Formula & Symmetry & Theory & net magnetic moment μ [μB per atom] \\
\hline
MnCo5 & Cmmm & DFT (r2SCAN) & 2.14 \\